First-principles data

Crystal	Symmetry	Case	Method	Remark	²⁹Si Fermi contact term [MHz]	Anisotropic HF interaction constant b for ²⁹Si (defined by A∥ = a + 2b) [MHz]
sinoite (disilicon dinitride oxide)	-	nitrogen vacancy neighboring a fluorine dopant on an oxygen site (VN–FO), charge +1, spin 1/2, about C1 symmetry, nucleus: Si with 1 O at 1.62 Å and 3 N at 1.71 to 1.72 Å, 2.92 Å from the atom with the most spin	hybrid DFT (HSE06)	this charge is never the stable one; the isotropic part lacks core polarization	-19.7	-1.81
diamond cubic Si	Fd-3m	Zn on Si's site, charge -1, spin 1/2, about Cs symmetry, nucleus: Si with 3 Si at 2.33 to 2.36 Å and 1 Zn at 2.36 Å, 3.87 Å from the atom with the most spin, mean of 2 alike	r²SCAN on HSE06 geometries	the isotropic part lacks core polarization	-14.4	-4.69